Computed values

At the r2SCAN with HSE06 band edges level, a F dopant on a S site (F(S)) in ordered ZnSe0.875S0.125 [F-43m] (optimal growth conditions for forming the defect) shows a defect formation energy of the +1 charge state for E_F at the valence band edge of -0.25 eV and a defect formation energy of the -1 charge state for E_F at the valence band edge of 3.75 eV.